the reaction H2O* + Cl* → HCl* + OH* on Rh(111) precovered with 6.0 Cl per nm², 1.01 nm² cell by rev-vdW-DF2 (remark: this method missed its lab check on clean surfaces' barriers; the barrier may be too high, as the path starts above the reactants' lowest state) -> ETS − EIS, with the reactants adsorbed separately as the initial state 1.46 eV, reverse activation barrier from the separately adsorbed products 0.19 eV
α-phase Al2O3(0001) surface after hydroxylation, with an areal density of bridging OH of 15.3 nm⁻², reaction O-H* + Hf(NEtMe)4 → O-Hf(NEtMe)3* + HNEtMe (first ligand exchange), in-plane supercell area 1.37 nm² by RPBE//r²SCAN+rVV10 (remark: not checked against measurements) -> pre-reaction adsorption energy, negative when bound 1.63 eV, reaction energy at the most stable site found, from separated reactants to separated products -0.09 eV, pre-desorption reaction energy, from separated reactants to adsorbed products 2.06 eV
gas-phase reaction Mg(nPr)2 → MgH(nPr) + propene by r²SCAN-D4//PBE0-D3(BJ) (remark: not checked against measurements) -> reaction enthalpy at 298 K 91.1 kJ mol⁻¹
GaN(10-10), with one OH on each top Ga and one H on each top N, etch step *Ga + *OH + HF(g) → *Ga-F + H2O(g) (HF turning OH into H2O), 0.99 nm² cell by transition-state theory on rev-vdW-DF2//r²SCAN+rVV10 (remark: not checked against measurements; the products lie above the transition state) -> base-10 logarithm of the reaction rate in s⁻¹ per unoccupied site, starting from the gaseous reactant at 1 Torr and 600 °C 4.9, decadic logarithm of the barrier-crossing rate constant in s⁻¹ from the adsorbed state at 25 °C 8.7, decadic logarithm of the barrier-crossing rate constant in s⁻¹ from the adsorbed state at 250 °C 10.2, decadic logarithm of the barrier-crossing rate constant in s⁻¹ from the adsorbed state at 600 °C 11.0
Gd/Ge co-doped Hf0.5Zr0.5O2 (12.5/6.25 cat.%, antipolar o-phase, Pbca) with 3.12% of its O sites vacant for charge balance, fully relaxed Hf13Zr13Gd4Ge2O62 supercell, one special quasi-random structure by r²SCAN+rVV10 -> V/N_cation 33.94 Å³
the gas-phase dissociative ionization e⁻ + BMe2(OMe) → BMe2 + OCH3⁺ (rearranged) + 2 e⁻ by ωB97M-V//ωB97X-D3(BJ) (remark: not checked against measurements) -> thermodynamic energy threshold E_thr at 0 K 13.03 eV
HCN* → CN* + H* on the Mo/Si-terminated (110) surface of tetragonal MoSi2 by r²SCAN+rVV10//rev-vdW-DF2 (remark: the same calculation in rev-vdW-DF2 missed its lab check; a much lower path may exist) -> activation barrier relative to the adsorbed reactant 1.68 eV, saddle-point energy with respect to the gaseous reactant -0.71 eV
bare Pt(111), reaction C5H14NSi* + H2 → SiMe3(NMe2) + H* at a full inhibitor layer of (dimethylamino)trimethylsilane (bound by SiMe3(NMe2) → SiC5H14N* + ½ H2; 1.8 per nm²), 1.67 nm² cell, gas at 10 Pa by transition-state theory on rev-vdW-DF2//r²SCAN+rVV10 (remark: r2SCAN+rVV10 missed its lab check on layers' densities and losses; the loss may only thin the layer) -> log10 of the net turnover frequency in s⁻¹ at 150 °C, neglecting competing reactions 0.1, log10 of the net turnover frequency in s⁻¹ at 250 °C, neglecting competing reactions 0.8, log10 of the net turnover frequency in s⁻¹ at 350 °C, neglecting competing reactions 1.3, log10 of the net turnover frequency in s⁻¹ at 450 °C, neglecting competing reactions 1.6
solution-phase reaction Cl2 + SiF2(SiH3)2 → SiF2Cl(SiH3) + SiH3Cl (solvent: water), 1 M undissociated species in pure water, implicit solvent only by ωB97M-V/SMD//B3LYP-D4 (remark: checked against only a few measurements) -> Gibbs free energy of reaction at 25 °C -387.3 kJ mol⁻¹, Eel(products) − Eel(reactants) -388.9 kJ mol⁻¹
Zn(C2H5)F(ads) on Ru(0001) by r²SCAN+rVV10//rev-vdW-DF2 (remark: the same calculation in rev-vdW-DF2 missed its lab check on binding energies) -> harmonic ΔG_ads at 200 °C, 10 Pa -0.68 eV, harmonic ΔG_ads at 300 °C, 10 Pa -0.44 eV, harmonic ΔG_ads at 400 °C, 10 Pa -0.20 eV
ScAuAl (space group P-62c), r2SCAN structure by LAK -> a-axis ρ₀λ figure of merit in the constant-mean-free-path approximation 40.9 ×10⁻¹⁶ Ω m², product of bulk resistivity and electron mean free path for current along c, with constant mean free path 15.8 ×10⁻¹⁶ Ω m², resistivity × mean free path (constant MFP, based on direction-averaged conductivity) 26.7 ×10⁻¹⁶ Ω m²
CH2CCH2 on Al/Rh-terminated RhAl(110) by r²SCAN+rVV10//rev-vdW-DF2 (remark: the same calculation in rev-vdW-DF2 missed its lab check) -> energy of adsorption (negative = exothermic) -1.80 eV, reaction energy of formation from gaseous CH4 and gaseous H2 3.40 eV
wz-GaN:Be,Ti with 16.7% Be and 16.7% Ti as percentages of all cation sites, fully relaxed Ga32Be8Ti8N48 supercell, one special quasi-random structure by DFT-PBEsol (remark: not checked against measurements) -> basal-plane static dielectric constant at fixed strain 12.08, ε33^S (static) 14.79
an isolated pair of neutral Ne and Pd atoms, lowest electronic state found, spin-unrestricted by scalar-relativistic r²SCAN -> total spin squared ⟨S²⟩ at an interatomic distance of 1.1 Å 0.00, total spin squared ⟨S²⟩ at an interatomic distance of 1.2 Å 0.00, total spin squared ⟨S²⟩ at an interatomic distance of 1.3 Å 0.00, total spin squared ⟨S²⟩ at an interatomic distance of 1.4 Å 0.00, total spin squared ⟨S²⟩ at an interatomic distance of 1.5 Å 0.00, total spin squared ⟨S²⟩ at an interatomic distance of 1.6 Å 0.00
titanium monosilicide (TiSi) (space group Pnma), bound B–vacancy pair, with the vacancy on the Si site,, B coordinated by 2 Si and 7 Ti by r²SCAN+rVV10 on rescaled r²SCAN geometries (remark: not checked against measurements) -> binding energy of interstitial boron to the vacancy excluding ZPE (positive for attraction) 3.82 eV, zero-point-corrected vacancy binding energy E_bind of interstitial B (ZPE from r2SCAN, positive when binding is favorable) 3.86 eV
amorphous phase of In-Ga-Zn-O with 1:1:2 cation stoichiometry, O atom (of a hydroxyl; neighbours Ga at 1.87 Å (which has 4 O), Zn at 1.93 Å (4 O); H at 1.012 Å; 1.01 Å from the defect) at interstitial H (charge +1; as a hydroxyl; nearest metals Zn at 2.3 Å, Ga at 2.4 Å, Ga at 2.7 Å, Zn at 2.9 Å and Zn at 3.1 Å), broadening = 1 eV, energy calibrated to expt. ZnO peak by r²SCAN with a full core hole (remark: such values missed their lab check; a learned potential made the glass; includes a lasting rearrangement of the glass) -> photon energy at which the O K-edge absorption cross section first reaches 0.25 Mb 533.67 eV, center of gravity of the O K-edge absorption from 528 to 548 eV 539.68 eV, O K-edge XANES peak energy (peak 1 of 3) 535.8 eV, O K-edge photoabsorption peak location (no. 2 of 3) 538.6 eV, O K-edge XANES peak position (peak 3 of 3) 546.9 eV
reaction Ir(acac)(CO)* → Ir(acac)* + CO* on Ir(111), acac: acetylacetonate by optB88-vdW//rev-vdW-DF2 (remark: this method puts whole depositions too far uphill) -> surface reaction energy ΔE, each adsorbate in its own cell 0.06 eV
(101)-oriented α-cristobalite SiO2 with a single-silanol surface concentration of 4.9 × 10¹⁴ cm⁻², Hf atom (in C12H15HfS; bonded to 10 C and S, and to O of the surface) of the adsorbed product of the step O-Hf(MeCp)2(OMe)* + H2S → O-Hf(MeCp)2(SH)* + MeOH (earlier: Hf(MeCp)2Me(OMe) binds at O-H and loses Me as CH4), areal coverage of 0.61 per square nanometer by HSE06 ΔSCF on r²SCAN+rVV10 geometries (remark: its lab check passed, but had no case like this; its calibration, in a metal, may not carry over; the product may have lower forms; less sure for a transition metal in a compound) -> Hf 4f7/2 binding energy (referenced to the vacuum level of the adsorbate-free surface, calibrated to one measured line) 21.60 eV
HfSiO4 with an amorphous structure, one H2O molecule by r²SCAN+rVV10 (remark: not checked against measurements; a learned potential made the glass; for the intact gas, which may also react with the glass) -> E_sol (most stable site, vs. free gas, < 0 if bound, median of 5 cells) -1.37 eV, solution energy E_sol including ZPE at the lowest-energy site (vs. the free gas, negative = bound, median of 5 cells) -1.26 eV
gaseous WMe3, name: trimethyltungsten by B2GP-PLYP-D3(BJ)//ωB97X-D3(BJ) (remark: the doublet is spin-contaminated, so the true gap may differ much) -> electronic energy difference E(doublet) − E(quartet) 0.52 eV
SiH2F adsorbed on Mo(110) by rev-vdW-DF2 (remark: this method missed its lab check) -> formation energy relative to HF(g), SiH4(g) and H2(g) -3.25 eV
aqueous cleavage of the Si-H bond of Si(OSiH3)3-H (a cluster model of silicon's native oxide) by F⁻, 3 additional explicit water molecules, 1 M etchant, associative mechanism by ωB97M-V/SMD//B3LYP-D4 (remark: this method missed its lab check) -> ΔGRC relative to isolated reactants (T = 25 °C) 46.4 kJ mol⁻¹, Gibbs free energy change for forming the intermediate adduct from the separated reactants at 25 °C 27.4 kJ mol⁻¹, Gibbs energy of the second transition state relative to the separated reactants (Si-O forms, Si-H breaks and 2 H transfers, 25 °C) 78.9 kJ/mol, relative Gibbs energy of the post-reaction complex (25 °C, separated reactants as zero) -59.0 kJ mol⁻¹
tetragonal (P42/nmc) ZrO2 with Al on 6.25% of the cation sites, Si on 3.12% of the cation sites and compensating vacancies on 1.56% of the O sites, stress-free, one quasi-random Zr29Al2SiO63 cell by r²SCAN+rVV10 (remark: not checked against measurements; the tetragonal cell is distorted, and is tetragonal only on average) -> computed VBM–CBM gap (counting any defect levels) 4.4 eV
freestanding Hf0.5Zr0.5O2 membrane with (011) faces and 8 cation layers, derived from the polar oIII polymorph (Pca2_1), polar c axis, layer-by-layer Hf/Zr ordering, 1 adsorbed H2O per face per 37 Å² surface unit cell by PBEsol on r²SCAN+rVV10 geometries (remark: not checked against measurements; it may have no barrier to the lower form; sensitive to the arrangement of H; only metastable) -> vacuum level difference between the polar faces (positive minus negative) -1.83 eV